Simulation summary

According to LDA, tetragonal PbSn4S5(100) in No. 79 (d_slab = 18.3 Å) (remark: doubtful: it includes the strain energy of another functional's geometry) has an E_surf of 0.3 J/m^2.
At the HSE06 level, a Ge atom occupying a Sb lattice site (GeSb) in α-MgAgSb (site fraction 1/8) shows a substitutional energy of 0.8 eV.
At the HISS+SOC level, the (100) surface of Ta4CoSi in I422 (6.1 Å film) (remark: doubtful: it includes the strain energy of another functional's geometry) shows an E_surf of 3.5 J/m^2.
At the PET-OMat-S+D3(BJ) (machine-learned potential) level, a sheet of hexagonal ordered InSe0.5S0.5 in No. 186 (1 ML) shows a cleavage energy E_cl of 0.3 J/m^2.
At the BEEF-vdW level, CsZnInCl6 in P312 (remark: doubtful: it includes the strain energy of another functional's geometry) shows an E_f of -1.5 eV per atom.
According to BEEF-vdW, Sn substituting for Ge in CoNiGe4 in Fmmm (1 in 16) (remark: doubtful: it includes the strain energy of another functional's geometry) has a substitutional energy of 0.3 eV.
According to r2SCAN, the (001) surface of Pd4Au in Immm (20.8 Å film) has a computed energy band gap of 0.0 eV.
According to r2SCAN, Au substituting for Cu in ZrNiCuAl in F-43m (1 in 8) has a substitutional energy of 0.1 eV.
According to r2SCAN, Pd substituting for Mg in MgMoN2 in P63/mmc (1 in 8) has a substitutional energy of 5.5 eV.
According to TPSS, a neutral Mo vacancy in Zr2MoSi2 in P4/mbm (30-atom cell) has a DOS within ~0.4 eV of E_F of 0.431 states/eV per atom.
At the SOGGA level, orthorhombic MnPt2Zn8(001) in No. 71 (d_slab = 10.5 Å) (remark: not the ground state; doubtful) shows a near-E_F spin polarization of -28.10 %.
According to AM05+SOC, Mo3Co in Pm-3n has a DOS within ~0.4 eV of E_F of 1.180 states/eV per atom, a maximum local spin moment of 0.964 μB and a maximum absolute site-resolved orbital moment m_orb of 0.074 μB.
According to r2SCAN, the (111) surface of Zr3Sn in Pm-3m (15.3 Å film) has a work function φ of 4.1 eV.
According to vdW-DF-cx, tetragonal CdHgZn2S4 in No. 82 has a B_0 of 64 GPa.
According to BEEF-vdW, a (110) film of Ta5Nb4Pt (thickness ≈ 9 Å, indexed as {110} in the underlying cubic cell, Hf substituted for the outermost Nb) has a work function φ of 4.6 eV.
According to BEEF-vdW, Ag substituting for Pd (9-fold site) in Pd3S in Cmcm (1 in 24) has a DOS within ~0.4 eV of E_F of 0.513 states/eV per atom.